* O vacancy near the SiO₂ interface on the polar faces of 4H-SiC (model 4), 3.3 Å into the amorphous SiO2 from interface 1, the Si face, (0001), of 4H-SiC against SiO2, total charge 0, reaction: Si-Si + a free H atom → Si• + H-Si, or a bridge of H: RPBE (remark: one path at one site in one model; may include a change elsewhere in the stack; not checked against measurements) ΔE_rxn -1.70 eV